Calculated properties

triclinic CoPd$_{2}$ZrO$_{6}$ (cobalt palladium zirconium oxide) [P1] / r²SCAN+U (remark: the magnetic order is undecided) / total magnetic moment per atom 0.20 μB per atom
monoclinic U-Nb compound UNb$_{3}$ [P2/m] / DFT-r2SCAN (remark: the magnetic order is undecided) / total magnetic moment per atom 0.05 μB per atom
triclinic ordered Ta$_{0.5}$Nb$_{0.5}$GeAs$_{3}$ [P$\bar{1}$] / r²SCAN+rVV10 / total magnetic moment per atom 0.00 μB per atom
rhombohedral Ac$_{6}$OsO$_{12}$ (actinium osmium oxide) [R$\bar{3}$] / DFT-r2SCAN (remark: the magnetic order is undecided) / total magnetic moment per atom 0.11 μB per atom
rhombohedral K$_{4}$CdP$_{2}$ (potassium cadmium phosphide) [R$\bar{3}$m] / DFT-r2SCAN / total magnetic moment per atom 0.00 μB per atom
tetragonal CaTiC (calcium titanium carbide) [P4/nmm] / DFT-r2SCAN / total magnetic moment per atom 0.02 μB per atom
orthorhombic MgCr$_{2}$ZrTe$_{5}$ (magnesium chromium zirconium telluride) [Pmn2$_{1}$] / r²SCAN+rVV10 (remark: the magnetic order is undecided) / total magnetic moment per atom 0.80 μB per atom
In2GeTe4 [I-4] / r²SCAN+rVV10 / total magnetic moment per atom 0.00 μB per atom
monoclinic MgCu$_{2}$SiTe$_{4}$ [C2/m] / r²SCAN+rVV10 / total magnetic moment per atom 0.00 μB per atom
rhombohedral Zr-Ta-Mn compound ZrTaMn$_{4}$ [R3m] / DFT-r2SCAN / total magnetic moment per atom 0.77 μB per atom
monoclinic LiBaRuF$_{6}$ (lithium barium ruthenium fluoride) [P2$_{1}$/c] / DFT-r2SCAN (remark: the magnetic order is undecided) / total magnetic moment per atom 0.11 μB per atom
triclinic Cs$_{10}$CrO$_{5}$N$_{15}$F [P1] / r²SCAN+rVV10 / total magnetic moment per atom 0.00 μB per atom
tetragonal GeTeSe [I4$_{1}$/a] / r²SCAN+rVV10 / total magnetic moment per atom 0.00 μB per atom
trigonal Sc$_{2}$Ge$_{2}$Te$_{5}$ [P$\bar{3}$m1] / r²SCAN+rVV10 / total magnetic moment per atom 0.00 μB per atom
W2NiC2 [Imm2] / DFT-r2SCAN (remark: the magnetic order is undecided) / total magnetic moment per atom 0.06 μB per atom
tetragonal ordered In$_{0.5}$Ga$_{0.25}$Al$_{0.25}$As [I$\bar{4}$] / DFT-r2SCAN / total magnetic moment per atom 0.00 μB per atom
trigonal GaAg$_{3}$SiO$_{5}$ [P$\bar{3}$m1] / DFT-r2SCAN / total magnetic moment per atom 0.00 μB per atom
CaTiN2 [P4/nmm] / DFT-r2SCAN / total magnetic moment per atom 0.00 μB per atom
triclinic SbSiSe$_{4}$ [P$\bar{1}$] / r²SCAN+rVV10 / total magnetic moment per atom 0.00 μB per atom
tetragonal Th-Co compound ThCo [I4$_{1}$/amd] / DFT-r2SCAN / total magnetic moment per atom 0.00 μB per atom
orthorhombic Y$_{2}$NiSnSe$_{6}$ (yttrium nickel tin selenide) [Pnma] / r²SCAN+rVV10 / total magnetic moment per atom 0.00 μB per atom
orthorhombic Ge$_{2}$WO$_{7}$ [C222$_{1}$] / r²SCAN+rVV10 / total magnetic moment per atom 0.00 μB per atom
Nb2VGa [P42/mmc] / DFT-r2SCAN / total magnetic moment per atom 0.00 μB per atom
Hf2CdB3 [R-3m] / DFT-r2SCAN / total magnetic moment per atom 0.00 μB per atom